| compound | symmetry | system | functional | calculated minimum direct band gap [eV] |
|---|---|---|---|---|
| Cs2KRhF6 | Fm-3m, cubic | - | BLYP | 2.223 |
| ordered Ga0.5Al0.5N | P3m1, trigonal | under 12 GPa | HSE06@PBE | 4.700 |
| otavite (cadmium(II) carbonate) | - | under 4.5 GPa | HSE06 hybrid DFT | 5.505 |
| titanite-type CaGe2O5 | C2/c, monoclinic | - | optB88-vdW | 2.671 |
| SnSi7 | R3m | - | HSE06 hybrid DFT | 0.993 |
| germanium carbide | R-3m, rhombohedral | - | HSE12s | 2.695 |
| TiSi3C4 | P3m1, trigonal | - | r2SCAN meta-GGA | 1.604 |
| LiAgGa2Se3Te | P1 | on the lattice of LiAgAl2Se3Te | r²SCAN+SOC | 1.599 |
| CaLa2TiO6 | R3, rhombohedral | - | DFT (PBEsol) | 3.563 |
| Ba4Pb2BiAsSb2 | Pm, monoclinic | - | r2SCAN meta-GGA | 0.397 |
| Na2RuZnC6N6 | Fm-3m | - | revPBE0 | 5.131 |
| ScGaAlN3 | Imm2, orthorhombic | (001) in-plane biaxial strain of -3%, no out-of-plane cell relaxation | HSE06 hybrid DFT | 3.025 |